Hg2ZnSeTe2 in Imm2 was studied in SOGGA11, where its calculated band gap Eg equals 0.38 eV.
cubic Cu3As in Pm-3m was studied in MGGAC, where its calculated band gap Eg equals 1.01 eV.
Within HISS+SOC, orthorhombic AuCu4In3 in Pmm2 is found to have a calculated band gap Eg of 0.00 eV.
RhIn2 in P4/mmm was studied in BEEF-vdW, where its calculated band gap Eg equals 0.00 eV.